Relaxed structures from a DFT study of Cr on Al's site at the threading mixed (a+c) dislocation in AlN (P63mc)

They can include metastable forms and reference structures, such as a clean host or a free molecule. Learned potentials proposed many of the starting structures, and made any amorphous part.

The defect in the dipole's cell (Al335CrN336, net moment 3 μB), relaxed in r2SCAN:
672
Lattice="18.421 -18.8895 1.8583 18.7425 18.8895 -2.6399 0 0 9.9566" pbc="T T T"
N 22.897 11.669 -1.554
N 16.712 11.74 -1.474
Al 27.485 7.236 -1.411
N 19.86 11.807 -1.441
N 15.293 14.509 -1.375
Al 25.939 9.857 -1.274
N 18.452 14.444 -1.256
N 21.564 14.406 -1.286
Al 24.429 7.212 -1.085
Al 13.488 9.945 -1.146
Al 26.066 4.581 -1.045
Al 15.108 7.196 -1
Cr 19.755 9.908 -0.968
Al 22.878 9.886 -1.003
Al 24.466 12.528 -1.026
N 20.377 17.109 -0.984
N 17.29 17.165 -0.979
Al 18.242 7.178 -0.879
Al 21.36 7.19 -0.91
Al 16.626 9.911 -0.941
Al 15.138 12.66 -0.94
Al 27.89 2.032 -0.767
Al 16.828 4.495 -0.795
Al 19.957 4.508 -0.769
Al 23.036 4.516 -0.842
Al 18.294 12.63 -0.794
Al 21.427 12.604 -0.818
Al 34.483 0.985 -0.653
Al 31.4 1.251 -0.678
Al 24.849 1.849 -0.669
Al 18.683 1.81 -0.574
Al 21.772 1.814 -0.597
Al 16.939 15.348 -0.611
Al 20.063 15.295 -0.586
Al 29.573 -0.485 -0.516
Al 23.594 -0.881 -0.372
Al 26.664 -0.802 -0.376
N 31.87 4.677 -0.306
Al 18.891 18.016 -0.284
Al 25.463 -3.564 -0.095
Al 9.44 0.452 -0.073
Al 33.412 3.706 -0.098
N 30.389 -4.281 -0.009
N 7.096 4.416 -0.013
Al 28.652 -3.456 0.128
Al 6.548 0.778 0.052
Al 3.489 0.869 0.057
Al 27.195 -6.242 0.199
Al 13.182 -3.687 0.236
N 28.98 4.643 0.327
N 8.838 7.103 0.309
Al 5.429 3.538 0.387
N 10.376 4.27 0.483
N 27.437 7.251 0.469
N 10.409 9.922 0.468
Al 30.359 -6.124 0.557
N 8.719 -4.667 0.63
Al 8.62 3.434 0.603
N 25.896 9.883 0.611
Al 11.77 -6.376 0.709
Al 30.55 3.872 0.726
Al 7.197 6.209 0.705
N 11.966 7.118 0.659
N 7.174 -7.274 0.787
N 26.052 4.56 0.835
N 24.41 7.213 0.802
N 13.518 9.948 0.772
N 32.626 -1.583 0.897
Al 29.016 6.401 0.885
N 15.124 7.191 0.914
N 22.848 9.894 0.888
N 24.412 12.564 0.862
Al 10.257 -9.022 0.975
Al 10.275 -3.879 0.999
N 13.678 4.408 0.967
Al 10.363 6.124 1.048
N 18.262 7.198 1.023
N 21.36 7.201 0.984
Al 27.47 9.007 1.038
N 16.656 9.925 0.965
N 19.766 9.919 1.01
N 15.155 12.675 0.969
Al 32.221 -3.408 1.091
N 27.939 1.955 1.117
N 16.853 4.485 1.113
N 19.975 4.5 1.131
N 23.044 4.506 1.051
N 18.282 12.632 1.105
N 21.377 12.611 1.075
Al 8.747 -6.416 1.2
N 5.821 -4.569 1.161
N 31.422 1.389 1.219
N 24.875 1.822 1.231
Al 11.937 8.974 1.204
N 34.491 1.038 1.253
N 12.504 1.607 1.331
N 15.609 1.754 1.317
N 18.706 1.794 1.328
N 21.795 1.798 1.303
Al 25.979 6.348 1.306
N 20.012 15.327 1.315
N 16.903 15.365 1.293
N 29.551 -0.527 1.355
Al 27.62 3.746 1.39
Al 13.555 6.255 1.421
Al 24.405 8.987 1.367
Al 13.519 11.786 1.365
N 7.791 -1.967 1.495
N 20.531 -0.913 1.54
N 23.613 -0.902 1.528
N 26.673 -0.837 1.518
Al 12.162 3.435 1.544
Al 22.926 6.306 1.542
Al 15.07 9.02 1.463
Al 21.324 8.995 1.539
Al 22.91 11.658 1.537
N 4.721 -1.825 1.599
N 11.319 -1.335 1.632
N 14.355 -1.002 1.637
N 17.444 -0.925 1.574
Al 34.251 -0.794 1.595
Al 24.615 3.632 1.643
Al 16.708 6.305 1.599
Al 19.836 6.306 1.633
Al 18.213 9.007 1.574
Al 16.69 11.729 1.592
Al 19.828 11.703 1.644
N 18.846 18.055 1.614
N 22.322 -14.387 1.711
N 19.204 -14.338 1.724
Al 7.384 -3.749 1.725
N 22.353 -3.621 1.745
Al 31.312 -0.508 1.747
Al 15.321 3.574 1.721
Al 15.259 14.46 1.687
N 19.251 -3.618 1.762
N 25.487 -3.592 1.814
N 9.414 0.485 1.79
Al 18.452 3.607 1.778
Al 21.551 3.608 1.754
N 33.387 3.786 1.773
Al 18.435 14.404 1.817
Al 21.539 14.369 1.796
Al 18.831 -17.978 1.938
N 16.15 -14.269 1.881
N 20.933 -11.685 1.875
N 24.082 -11.734 1.935
N 22.553 -9.018 1.942
N 20.945 -6.318 1.884
N 24.072 -6.32 1.927
N 16.179 -3.639 1.868
N 6.558 0.82 1.942
Al 23.379 0.916 1.945
Al 26.479 0.997 1.884
Al 29.577 1.387 1.914
N 17.836 -11.644 1.972
N 19.434 -8.992 1.963
N 17.848 -6.311 1.966
Al 4.396 -3.632 1.976
N 28.673 -3.47 2.026
Al 14.13 0.827 2.013
N 3.507 0.9 1.956
Al 17.201 0.891 1.995
Al 20.288 0.902 1.98
Al 33.034 2.005 2.025
N 16.345 -8.981 2.133
N 25.699 -9.024 2.066
N 27.223 -6.257 2.109
N 13.156 -3.763 2.103
Al 17.274 17.125 2.096
Al 20.354 17.078 2.092
Al 20.729 -15.296 2.211
N 14.768 -11.609 2.246
N 14.782 -6.345 2.187
Al 19.025 -1.806 2.215
Al 22.111 -1.802 2.193
Al 25.203 -1.762 2.208
Al 28.296 -1.626 2.21
Al 11.174 0.52 2.178
Al 17.661 -15.258 2.29
Al 15.951 -1.83 2.287
Al 9.484 -1.486 2.332
Al 6.34 -1.015 2.275
Al 3.233 -0.92 2.328
N 5.451 3.574 2.295
Al 22.475 -12.616 2.426
N 13.269 -8.975 2.449
Al 20.823 -4.508 2.386
Al 23.945 -4.496 2.412
Al 12.9 -1.973 2.396
Al 19.374 -12.58 2.451
Al 20.987 -9.902 2.516
Al 19.411 -7.2 2.53
Al 22.513 -7.21 2.503
N 30.409 -6.13 2.479
Al 17.747 -4.509 2.459
N 8.634 3.438 2.493
N 30.415 3.709 2.497
Al 16.319 -12.536 2.64
Al 17.903 -9.879 2.621
Al 24.109 -9.928 2.562
Al 25.654 -7.192 2.611
N 11.718 -6.346 2.588
Al 27.123 -4.408 2.563
Al 8.191 1.594 2.649
N 7.225 6.227 2.614
N 11.726 -11.599 2.666
Al 16.349 -7.204 2.696
Al 14.723 -4.555 2.656
Al 5.107 1.744 2.653
Al 2.022 1.804 2.654
Al 27.249 -9.944 2.758
N 10.147 -3.664 2.77
Al 31.959 4.608 2.807
N 28.957 6.363 2.766
Al 14.842 -9.856 2.88
N 10.206 -8.998 2.856
Al 28.803 -7.115 2.873
N 27.423 8.982 2.922
Al 13.296 -12.485 3.036
Al 13.299 -7.211 3.011
N 32.167 -3.429 2.971
Al 7.099 4.377 3.049
N 10.419 6.126 2.97
N 8.69 -6.363 3.079
Al 11.706 -4.558 3.104
Al 30.43 -4.294 3.076
N 11.973 8.962 3.12
N 25.927 6.314 3.193
Al 11.789 -9.856 3.265
N 27.522 3.672 3.256
N 13.583 6.241 3.332
N 24.368 8.969 3.255
N 13.545 11.794 3.283
Al 10.264 -7.25 3.449
N 12.142 3.446 3.436
Al 29.09 4.619 3.444
N 22.887 6.281 3.436
Al 8.809 7.09 3.369
N 15.091 9.018 3.373
N 21.304 8.988 3.447
N 22.893 11.661 3.425
N 34.217 -0.76 3.487
N 24.552 3.591 3.535
N 16.705 6.294 3.503
N 19.814 6.289 3.531
N 18.218 9.012 3.486
Al 10.382 9.915 3.53
N 16.704 11.746 3.501
N 7.283 -3.665 3.591
N 31.293 -0.523 3.617
N 15.299 3.555 3.627
Al 10.421 4.297 3.568
Al 27.485 7.236 3.567
N 19.827 11.702 3.551
N 15.292 14.509 3.604
Al 8.836 -4.626 3.748
N 18.418 3.583 3.681
N 21.504 3.576 3.653
Al 11.948 7.126 3.719
Al 25.935 9.856 3.704
N 18.458 14.427 3.721
N 21.55 14.386 3.689
N 18.846 -17.943 3.839
N 23.33 0.877 3.846
N 26.431 0.951 3.787
N 29.534 1.328 3.803
Al 13.497 9.945 3.832
Al 7.219 -7.257 3.885
N 4.325 -3.593 3.868
N 14.103 0.793 3.908
N 17.166 0.858 3.894
N 20.244 0.868 3.881
N 33.022 2.053 3.905
Al 26.066 4.581 3.933
Al 24.431 7.211 3.895
Al 32.628 -1.65 3.967
Al 13.655 4.45 4.028
Al 15.109 7.201 3.982
Al 16.649 9.923 4.031
Al 22.871 9.877 3.967
Al 24.46 12.524 3.954
Al 15.136 12.661 4.04
N 20.378 17.103 3.995
N 17.292 17.159 3.999
N 20.746 -15.267 4.113
N 18.984 -1.839 4.114
N 22.073 -1.835 4.094
N 25.17 -1.802 4.11
N 28.258 -1.685 4.105
N 11.155 0.55 4.053
Al 23.036 4.519 4.136
Al 18.256 7.207 4.085
Al 21.363 7.201 4.058
Al 19.779 9.9 4.091
Al 21.406 12.578 4.143
N 17.665 -15.224 4.185
N 15.911 -1.868 4.183
N 9.427 -1.382 4.234
N 6.282 -0.963 4.178
N 3.179 -0.876 4.229
Al 27.89 2.032 4.211
Al 16.834 4.508 4.181
Al 19.958 4.514 4.209
Al 18.293 12.608 4.175
N 19.374 -12.559 4.347
N 22.488 -12.592 4.329
Al 5.831 -4.595 4.259
N 20.794 -4.53 4.286
N 23.929 -4.519 4.32
N 12.881 -2.027 4.276
Al 34.482 0.986 4.325
Al 31.4 1.251 4.301
Al 24.848 1.85 4.309
N 20.982 -9.893 4.416
N 19.386 -7.208 4.426
N 22.505 -7.217 4.407
N 17.705 -4.536 4.352
Al 12.505 1.672 4.401
Al 15.593 1.786 4.391
Al 18.684 1.814 4.403
Al 21.772 1.816 4.381
Al 16.943 15.339 4.365
Al 20.06 15.289 4.394
N 16.303 -12.511 4.526
N 17.883 -9.871 4.513
N 24.12 -9.922 4.47
N 25.664 -7.204 4.524
N 14.662 -4.59 4.54
N 27.123 -4.443 4.48
Al 29.573 -0.485 4.462
N 8.14 1.656 4.54
Al 17.362 -17.035 4.566
N 16.306 -7.217 4.584
Al 7.738 -2.043 4.594
Al 20.511 -0.894 4.617
Al 23.594 -0.881 4.606
Al 26.664 -0.802 4.602
N 1.978 1.846 4.553
N 5.066 1.79 4.553
N 27.277 -9.953 4.675
Al 4.69 -1.863 4.677
Al 11.29 -1.215 4.728
Al 14.342 -0.959 4.713
Al 17.428 -0.9 4.651
N 31.871 4.677 4.672
Al 18.892 18.013 4.694
Al 19.243 -14.37 4.806
Al 22.343 -14.415 4.785
N 14.804 -9.861 4.766
N 28.836 -7.134 4.791
Al 19.238 -3.6 4.84
Al 22.334 -3.601 4.818
N 13.252 -12.5 4.914
N 13.242 -7.238 4.895
Al 25.463 -3.563 4.884
Al 9.44 0.452 4.906
Al 33.412 3.706 4.88
Al 16.211 -14.308 4.974
Al 20.948 -11.698 4.953
Al 24.077 -11.746 5.004
Al 19.445 -8.989 5.044
Al 22.548 -9.015 5.016
Al 17.854 -6.297 5.05
Al 20.938 -6.305 4.962
Al 24.055 -6.304 4.999
N 11.622 -4.637 4.972
N 30.389 -4.282 4.969
Al 16.179 -3.612 4.953
Al 6.548 0.779 5.03
Al 3.489 0.869 5.036
N 7.095 4.416 4.965
Al 17.872 -11.658 5.059
N 11.742 -9.878 5.146
Al 25.679 -9.023 5.133
Al 28.652 -3.456 5.106
Al 16.373 -8.979 5.222
Al 27.195 -6.242 5.177
Al 13.182 -3.686 5.214
Al 14.824 -11.63 5.339
N 10.206 -7.28 5.329
Al 14.803 -6.324 5.281
N 28.98 4.643 5.305
N 8.838 7.103 5.287
Al 5.429 3.538 5.366
N 27.437 7.25 5.447
N 10.408 9.922 5.446
Al 13.313 -8.987 5.543
Al 30.36 -6.124 5.535
N 10.376 4.27 5.462
N 8.717 -4.668 5.609
Al 8.62 3.434 5.581
N 11.966 7.117 5.637
N 25.897 9.882 5.589
Al 11.769 -6.377 5.687
Al 30.55 3.873 5.704
Al 7.197 6.209 5.683
N 13.518 9.948 5.748
Al 11.786 -11.626 5.765
N 7.171 -7.275 5.766
N 26.052 4.56 5.814
N 24.41 7.212 5.782
N 24.414 12.563 5.84
N 32.627 -1.583 5.875
N 13.679 4.407 5.945
Al 29.016 6.401 5.863
N 15.125 7.19 5.895
N 16.655 9.926 5.937
N 22.85 9.893 5.858
Al 10.256 -9.022 5.953
Al 10.273 -3.88 5.977
N 23.045 4.505 6.028
Al 10.364 6.124 6.026
N 18.265 7.193 5.984
N 21.361 7.195 5.953
Al 27.471 9.007 6.016
N 19.768 9.909 6.019
N 21.38 12.606 6.036
N 15.156 12.674 5.95
N 5.817 -4.573 6.14
Al 32.222 -3.407 6.07
N 27.939 1.955 6.095
N 16.854 4.484 6.088
N 19.975 4.499 6.109
N 18.282 12.628 6.078
Al 8.744 -6.417 6.179
N 34.492 1.036 6.231
N 31.422 1.388 6.197
N 24.875 1.822 6.209
Al 11.936 8.974 6.181
N 29.552 -0.527 6.333
N 12.504 1.607 6.309
N 15.609 1.754 6.295
N 18.706 1.793 6.306
N 21.795 1.797 6.281
Al 25.979 6.347 6.285
Al 24.407 8.988 6.345
Al 13.519 11.786 6.344
N 20.012 15.322 6.295
N 16.904 15.363 6.269
Al 27.621 3.746 6.369
Al 13.555 6.254 6.4
Al 15.069 9.02 6.44
N 17.32 -16.993 6.463
N 7.79 -1.969 6.474
N 20.531 -0.913 6.518
N 23.613 -0.902 6.506
N 26.673 -0.837 6.496
Al 12.162 3.435 6.522
Al 22.925 6.303 6.521
Al 21.34 8.983 6.516
Al 22.91 11.657 6.512
N 4.719 -1.832 6.577
N 11.319 -1.335 6.611
N 14.355 -1.002 6.615
N 17.445 -0.925 6.552
Al 34.253 -0.797 6.573
Al 24.616 3.631 6.621
Al 16.711 6.302 6.579
Al 19.836 6.305 6.61
Al 18.195 8.991 6.55
Al 16.693 11.726 6.571
Al 19.834 11.716 6.618
N 18.846 18.053 6.592
N 22.322 -14.386 6.689
N 19.204 -14.337 6.703
Al 7.38 -3.75 6.703
N 19.251 -3.618 6.74
N 22.353 -3.621 6.723
Al 31.313 -0.508 6.725
Al 15.321 3.573 6.698
Al 21.551 3.607 6.733
Al 15.26 14.46 6.665
N 16.18 -3.639 6.847
N 25.487 -3.592 6.792
N 9.413 0.484 6.769
Al 18.451 3.606 6.756
N 33.387 3.785 6.751
Al 18.435 14.401 6.796
Al 21.54 14.364 6.775
Al 18.831 -17.977 6.916
N 16.15 -14.269 6.859
N 20.933 -11.685 6.853
N 24.082 -11.734 6.913
N 19.434 -8.992 6.941
N 22.553 -9.018 6.92
N 17.848 -6.311 6.945
N 20.946 -6.318 6.862
N 24.072 -6.32 6.905
N 6.557 0.818 6.92
N 3.507 0.898 6.934
Al 23.379 0.916 6.923
Al 26.479 0.997 6.862
Al 29.578 1.387 6.892
N 17.836 -11.644 6.951
N 25.698 -9.024 7.044
Al 4.388 -3.641 6.952
N 28.673 -3.47 7.005
Al 14.13 0.827 6.991
Al 17.201 0.891 6.973
Al 20.288 0.901 6.958
Al 33.035 2.004 7.003
N 16.345 -8.981 7.111
N 27.223 -6.257 7.087
N 13.156 -3.763 7.081
Al 17.274 17.124 7.074
Al 20.354 17.076 7.071
Al 20.729 -15.295 7.189
N 14.768 -11.609 7.224
N 14.782 -6.345 7.166
Al 19.025 -1.806 7.193
Al 22.111 -1.802 7.171
Al 25.203 -1.762 7.186
Al 28.296 -1.626 7.188
Al 11.173 0.519 7.156
Al 17.66 -15.257 7.268
Al 15.952 -1.829 7.265
Al 9.484 -1.487 7.309
Al 6.339 -1.017 7.253
Al 3.233 -0.923 7.306
N 5.451 3.574 7.273
Al 19.374 -12.58 7.429
Al 22.475 -12.616 7.405
N 13.269 -8.975 7.427
Al 17.747 -4.509 7.437
Al 20.823 -4.508 7.364
Al 23.945 -4.496 7.39
Al 12.9 -1.973 7.375
Al 20.987 -9.901 7.494
Al 24.109 -9.928 7.541
Al 19.411 -7.2 7.508
Al 22.513 -7.21 7.481
N 30.409 -6.13 7.457
Al 27.123 -4.408 7.541
N 8.633 3.437 7.471
N 30.415 3.709 7.475
Al 16.319 -12.536 7.618
N 11.726 -11.599 7.644
Al 17.903 -9.879 7.599
Al 25.654 -7.192 7.589
N 11.718 -6.346 7.566
Al 14.723 -4.555 7.634
Al 8.19 1.593 7.627
Al 5.107 1.743 7.631
Al 2.022 1.803 7.632
N 7.225 6.227 7.592
Al 27.248 -9.944 7.737
Al 16.349 -7.204 7.674
N 10.148 -3.664 7.748
N 28.957 6.363 7.744
N 10.206 -8.998 7.834
Al 31.959 4.607 7.785
Al 14.842 -9.856 7.858
Al 28.803 -7.115 7.851
N 32.168 -3.43 7.949
N 10.418 6.125 7.948
N 27.425 8.982 7.9
Al 13.296 -12.485 8.015
Al 13.299 -7.211 7.99
Al 7.099 4.376 8.027
N 8.691 -6.363 8.057
Al 11.707 -4.558 8.082
Al 30.43 -4.294 8.054
N 11.968 8.962 8.098
Al 11.789 -9.856 8.243
N 27.522 3.672 8.234
N 25.926 6.314 8.172
N 24.373 8.972 8.234
N 13.579 6.238 8.31
Al 8.808 7.09 8.348
N 15.073 9.016 8.35
N 13.545 11.794 8.261
Al 10.264 -7.25 8.427
N 12.14 3.445 8.414
Al 29.09 4.619 8.422
N 22.887 6.275 8.415
N 18.126 8.927 8.443
N 21.358 8.954 8.405
N 34.217 -0.761 8.464
N 24.552 3.589 8.513
Al 10.42 4.296 8.547
N 16.695 6.267 8.483
N 19.81 6.282 8.511
Al 10.379 9.915 8.508
N 7.283 -3.666 8.569
N 31.293 -0.523 8.596
N 15.294 3.545 8.605
N 21.504 3.574 8.632
Al 8.836 -4.626 8.726
N 18.417 3.577 8.66
Al 11.947 7.126 8.697
N 18.847 -17.945 8.817
N 4.323 -3.596 8.843
N 23.331 0.876 8.825
N 26.431 0.951 8.765
N 29.534 1.328 8.782
Al 7.22 -7.257 8.863
Al 32.628 -1.65 8.946
N 14.101 0.789 8.886
N 17.165 0.856 8.872
N 20.244 0.867 8.859
N 33.022 2.053 8.883
N 11.155 0.549 9.031
Al 13.654 4.447 9.006
N 20.746 -15.268 9.091
N 18.984 -1.84 9.092
N 22.073 -1.836 9.072
N 25.17 -1.802 9.088
N 28.258 -1.685 9.083
N 17.666 -15.225 9.163
Al 5.832 -4.595 9.236
N 15.91 -1.869 9.161
N 9.427 -1.382 9.212
N 6.282 -0.964 9.156
N 3.179 -0.877 9.207
N 19.374 -12.559 9.326
N 22.487 -12.593 9.307
N 17.705 -4.537 9.331
N 20.794 -4.53 9.264
N 23.929 -4.519 9.298
N 12.881 -2.029 9.254
N 20.982 -9.893 9.394
N 24.12 -9.922 9.448
N 19.386 -7.208 9.405
N 22.505 -7.217 9.385
Al 12.504 1.671 9.379
Al 15.59 1.781 9.37
Al 17.363 -17.036 9.544
N 16.303 -12.511 9.504
N 17.883 -9.871 9.491
N 25.664 -7.204 9.503
N 14.662 -4.59 9.519
N 27.123 -4.443 9.458
N 8.139 1.656 9.518
N 1.978 1.845 9.531
N 5.065 1.79 9.531
N 16.307 -7.217 9.563
Al 7.738 -2.043 9.572
Al 17.428 -0.902 9.629
Al 20.511 -0.895 9.595
N 27.275 -9.953 9.653
N 14.804 -9.862 9.744
Al 4.689 -1.865 9.654
Al 11.29 -1.216 9.705
Al 14.341 -0.961 9.692
Al 19.243 -14.371 9.785
Al 22.343 -14.416 9.763
N 28.836 -7.133 9.77
Al 19.238 -3.6 9.818
Al 22.334 -3.602 9.797
N 13.252 -12.501 9.893
Al 20.948 -11.698 9.931
N 13.243 -7.238 9.874
Al 20.938 -6.305 9.94
Al 16.179 -3.613 9.932
Al 16.211 -14.309 9.952
Al 17.872 -11.658 10.037
Al 24.077 -11.746 9.982
Al 19.445 -8.989 10.023
Al 22.548 -9.015 9.994
Al 17.854 -6.298 10.028
Al 24.055 -6.304 9.978
N 11.623 -4.637 9.95
N 11.743 -9.879 10.124
Al 25.678 -9.023 10.111
Al 16.373 -8.979 10.2
Al 14.825 -11.63 10.318
N 10.207 -7.281 10.307
Al 14.804 -6.324 10.26
Al 13.313 -8.987 10.522
Al 11.787 -11.626 10.743
N 17.32 -16.994 11.441
